r2SCAN gives an O atom (bonded to 2 Ga and 1 Zn at 1.84 to 2.00 Å) in InGaZnO4 (amorphous, low density, 4.75 g/cm³) (defect-free, quenched sample 1) (remark: such values missed their lab check; a learned potential made the glass) a C_Q(¹⁷O) of -4.53 MHz and an asymmetry parameter of the nuclear quadrupole interaction of 0.76.